formula, space group, case, theory, remark, density of states within about 0.4 eV of the Fermi level [states/eV per atom]
1T-SiTe2, P-3m1, "Al substituting for Si, 11.1% Al", DFT-PBEsol, doubtful, 0.416